Formula & Symmetry & Case & Method & Remark & Result & measured \\
\hline
Mg$_{6}$IrPd$_{2}$ & P-3m1, #164 & - & r2SCAN & - & formation energy -0.4 eV per atom & - \\
NaTlIn$_{2}$Cl$_{4}$ & P2/m, #10 & - & r2SCAN & - & formation energy -1.2 eV per atom & - \\
ZnAu$_{2}$Al & P4/mmm, #123 & on the lattice of MgAu2Al & r²SCAN+SOC & - & density of states within about 0.2 eV of the Fermi level 0.245 states/eV per atom; mean Fermi velocity 12.31 10⁵ m/s & - \\
WMoS$_{3}$Se & P3m1, #156 & +3.6% uniaxial strain along [0001] & r²SCAN+D3(BJ) & - & energy relative to the unstrained cell 2.939 meV/atom; uniaxial stress, positive in tension 1.421 GPa & - \\
Heusler Co$_{2}$MnGa & Fm-3m, #225 & -0.8% uniaxial strain along [110] & r2SCAN & - & net magnetic moment 1.1 μB per atom & unstrained Co2MnGa (L21, Fm-3m): saturation moment per atom 1.01 μB (spontaneous magnetisation at 4.2 or 5 K) \\
Al$_{3}$BN$_{2}$P$_{2}$ & P-4m2, #115 & - & TASK & - & hole mass (harmonic mean over directions) 0.429 m_e & - \\
NbHfTaC3 & Imm2 & - & r²SCAN+SOC & - & formation energy -0.9 eV per atom & - \\
Sr$_{4}$Sb$_{3}$AsH$_{4}$ & Cm, #8 & - & SevenNet-0+D3(BJ) (machine-learned potential) & doubtful: it relaxed to a cell whose proportions differ from the given one's by over 8% & highest zone-centre vibration of the computed cell 2188 cm⁻¹ & - \\
MgCd$_{2}$S$_{3}$ & I-4m2, #119 & - & PET-OMAD-S (machine-learned potential) & - & bulk modulus 58 GPa & - \\
TiCr$_{2}$CN$_{2}$ & P3m1, #156 & - & PBEsol & - & lowest optical phonon at the zone centre (negative if imaginary) 212.1 cm⁻¹ & - \\
Zn$_{2}$SSe & I-42d, #122 & - & r²SCAN-L & - & volume 21 Å³ per atom & - \\
MgSnN2 & I-42d & - & r2SCAN & - & mean electron effective mass 0.17 electron masses & - \\
Pb$_{2}$Sn$_{2}$Te$_{2}$SSe & Cm, #8 & - & PET-OMAD-S (machine-learned potential) & - & formation energy -0.4 eV per atom & - \\
IrPt2 & Immm & - & PET-OMat-S (machine-learned potential) & without LO-TO splitting & highest zone-center phonon frequency 151 cm⁻¹ & - \\
ZnMg$_{4}$Se$_{2}$Te$_{3}$ & I-4m2, #119 & - & MACE-MPA-0 (machine-learned potential) & - & volume 30 Å³ per atom & - \\
TiSi3C4 & R3m & - & GFN1-xTB (tight binding) & - & volume 11 Å³ per atom & - \\